CuAu3Al (space group C2/m) by r2SCAN meta-GGA => density of states at the Fermi level with spin-orbit coupling 0.29 per eV per atom
Pd6GaBi (space group P4/mmm) by r2SCAN meta-GGA => density of states at the Fermi level with spin-orbit coupling 0.26 per eV per atom
SbTeSe3 (space group P2_1/m) by r²SCAN+rVV10 => density of states at the Fermi level with spin-orbit coupling 0.08 per eV per atom
Hf4GaGe7 (space group I-4m2) by r2SCAN meta-GGA => density of states at the Fermi level with spin-orbit coupling 0.23 per eV per atom
CaPtIn2 (space group Cmcm) by r2SCAN meta-GGA => density of states at the Fermi level with spin-orbit coupling 0.40 per eV per atom
Ca2Mg3Au2 (space group C2/m) by r2SCAN meta-GGA => density of states at the Fermi level with spin-orbit coupling 0.45 per eV per atom
U4C2N (space group R-3m) by r2SCAN meta-GGA => density of states at the Fermi level with spin-orbit coupling 1.32 per eV per atom
Hf2PdPt (space group Pmn2_1) by r2SCAN meta-GGA => density of states at the Fermi level with spin-orbit coupling 0.57 per eV per atom
ThRe4Si2 (space group Pnnm) by r2SCAN meta-GGA => density of states at the Fermi level with spin-orbit coupling 0.38 per eV per atom
FePtCu (space group P21/m) by r2SCAN meta-GGA => density of states at the Fermi level with spin-orbit coupling 0.46 per eV per atom, SOC-corrected cohesive energy 4.71 eV atom⁻¹
Hf2PtAl3 (space group R-3m) by r2SCAN meta-GGA => density of states at the Fermi level with spin-orbit coupling 0.46 per eV per atom, SOC-corrected cohesive energy 5.48 eV atom⁻¹
ScZrAu (space group Cmcm) by r2SCAN meta-GGA => density of states at the Fermi level with spin-orbit coupling 0.84 per eV per atom
HfZr2Rh5 (space group Pbam) by r2SCAN meta-GGA => density of states at the Fermi level with spin-orbit coupling 0.39 per eV per atom, SOC-corrected cohesive energy 6.34 eV atom⁻¹
Pt4ZnAl3 (space group I4/mmm) by r2SCAN meta-GGA => density of states at the Fermi level with spin-orbit coupling 0.29 per eV per atom, SOC-corrected cohesive energy 4.99 eV atom⁻¹
TlAg2TcBr8 (space group P-1) by r²SCAN+rVV10 => density of states at the Fermi level with spin-orbit coupling 0.12 per eV per atom
Fr2TlF4 (space group I4/mmm) by r2SCAN meta-GGA => density of states at the Fermi level with spin-orbit coupling 0.16 per eV per atom